Calculated properties

Mn2Ga3 (121) surface (P4/m, no. 83)
functional: r²SCAN
remark: on (121), O next to Ga and Mn, H to Mn
energy of H2O's fragments side by side in r2SCAN: -0.61 eV

CaTi2O5 (Pmmn, no. 59), antimony on the titanium site
functional: r²SCAN, against HSE06's band edges
defect's donor level, below the conduction-band bottom: 1.12 eV
defect's acceptor level, above the valence-band top: 3.71 eV
defect's deepest level, from the nearer band edge: 1.12 eV

ZnBe2Se3 (Cc, no. 9)
functional: HSE06
volume: 18.9 Å³/atom

Y3AlN2 (P63/mmc, no. 194)
functional: r²SCAN
volume: 18.4 Å³/atom

Ti2Al (P63/mmc), interstitial O
functional: r²SCAN
binding energy of one added O atom: 4.55 eV
volume that one added O atom takes up: 10.7 Å³
change of the cell's net moment with one O atom added: 12.18 μB

Ca16Zr15GeO48 (P-1)
functional: r²SCAN0
theoretical band gap: 6.86 eV

Zr4Zn2N (Fd-3m, no. 227)
functional: r²SCAN
volume: 17.2 Å³/atom

Ca4Al6O12S (I-43m)
functional: GW (G₀W₀@r²SCAN)
theoretical band gap: 6.28 eV